Simulation summary

According to LDA, As₂LaMgNi₂ (P-3m1) has a D(E) averaged from about 0.2 eV below to about 0.2 eV above E_F of 0.513 states/eV per atom. At the HISS level, the (110) surface of Sc5Au4In (P4/mmm) (9.5 Å film) shows a D(E) averaged from about 0.2 eV below to about 0.2 eV above E_F of 0.572 states/eV per atom. According to HISS, La₄SSbSe₂ (1 1 0) (Imma) (film thickness 15.2 Å) (remark: doubtful) has a D(E) averaged from about 0.2 eV below to about 0.2 eV above E_F of 0.380 states/eV per atom. According to r2SCAN, NPdTi₂ (11-20) (P6₃/mmc) (film thickness 7.4 Å) has a D(E) averaged from about 0.2 eV below to about 0.2 eV above E_F of 0.729 states/eV per atom. According to LDA, Mo₂PtTi₃ (P4/mmm) has a D(E) averaged from about 0.2 eV below to about 0.2 eV above E_F of 0.962 states/eV per atom. At the PBEsol level, CGe₃Si₂ (11-20) (P3m1) (film thickness 5.6 Å) shows a D(E) averaged from about 0.2 eV below to about 0.2 eV above E_F of 0.243 states/eV per atom. According to PBEsol, BaPtSrZn (11-20) (R3m) (film thickness 6.7 Å) has a D(E) averaged from about 0.2 eV below to about 0.2 eV above E_F of 0.712 states/eV per atom. According to PBEsol, Sc2PdCu (P4/mmm) has a D(E) averaged from about 0.2 eV below to about 0.2 eV above E_F of 0.705 states/eV per atom and a mean Fermi speed of 4.902 10⁵ m/s. According to HISS, Al₅NbNi₂ (1 0 0) (I4/mmm) (film thickness 5.9 Å) has a D(E) averaged from about 0.2 eV below to about 0.2 eV above E_F of 0.244 states/eV per atom. At the PBEsol level, Ba₂CaIn₂Sb₄ (0 1 0) (C2/m) (film thickness 10.2 Å) (remark: doubtful) shows a D(E) averaged from about 0.2 eV below to about 0.2 eV above E_F of 0.297 states/eV per atom. According to r2SCAN, SeTi₂ (1 1 0) (C2/m) (film thickness 9.8 Å) has a D(E) averaged from about 0.2 eV below to about 0.2 eV above E_F of 0.904 states/eV per atom. According to vdW-DF3-opt2, CaCuSn (10-10) (P-62m) (film thickness 12.7 Å) has a D(E) averaged from about 0.2 eV below to about 0.2 eV above E_F of 0.549 states/eV per atom. According to r2SCAN, Ga₂RuSc₄Zn (R-3m) has a D(E) averaged from about 0.2 eV below to about 0.2 eV above E_F of 0.443 states/eV per atom. At the r2SCAN level, the (110) surface of W3Cr2 (P4/mmm) (8.6 Å film) shows a D(E) averaged from about 0.2 eV below to about 0.2 eV above E_F of 0.878 states/eV per atom. According to N12, AlInSc (11-20) (P-6m2) (film thickness 11.6 Å) has a D(E) averaged from about 0.2 eV below to about 0.2 eV above E_F of 0.597 states/eV per atom. According to BEEF-vdW, FeMn₂ (1 0 0) (C2/m) (film thickness 17.3 Å) has a D(E) averaged from about 0.2 eV below to about 0.2 eV above E_F of 1.258 states/eV per atom. At the PBEsol level, IrGaGe2 (Cmcm) shows a D(E) averaged from about 0.2 eV below to about 0.2 eV above E_F of 0.216 states/eV per atom. At the HSE06 level, AgCu₉ (1 0 0) (Cmmm) (film thickness 7.3 Å) (remark: doubtful: the k-mesh, or the interpolation on it, may be too coarse) shows a D(E) averaged from about 0.2 eV below to about 0.2 eV above E_F of 0.231 states/eV per atom. According to vdW-DF-C09, a (100)-oriented slab of BaInSnZn₂ (film thickness ~9 Å, plane indexed on the ordered lattice, Ga replacing the outermost In atoms) has a D(E) averaged from about 0.2 eV below to about 0.2 eV above E_F of 0.364 states/eV per atom. According to LDA, the (110) surface of TaWGe2Si2 (P4/mmm) (11.6 Å film) (remark: doubtful) has a D(E) averaged from about 0.2 eV below to about 0.2 eV above E_F of 0.592 states/eV per atom. According to WC, Ag₂AuIn₂Pd₂ (1 0 0) (C2/m) (film thickness 9.1 Å) has a D(E) averaged from about 0.2 eV below to about 0.2 eV above E_F of 0.408 states/eV per atom. At the PBEsol level, RhPt2Ga2 (P-3m1) shows a D(E) averaged from about 0.2 eV below to about 0.2 eV above E_F of 0.218 states/eV per atom, a modulus of rigidity (Hill average) of 66.89 GPa, an E_Hill of 179.7 GPa, a second-order elastic constant C11 of 285.5 GPa, a second-order elastic constant C12 of 145.8 GPa and a second-order elastic constant C13 of 141.0 GPa. At the PBEsol level, the (110) surface of Y2CoZn (P4/mmm) (4.8 Å film) (remark: doubtful) shows a D(E) averaged from about 0.2 eV below to about 0.2 eV above E_F of 1.003 states/eV per atom. According to r2SCAN, CHf₂Zn (11-20) (R-3m) (film thickness 8.1 Å) has a D(E) averaged from about 0.2 eV below to about 0.2 eV above E_F of 0.680 states/eV per atom.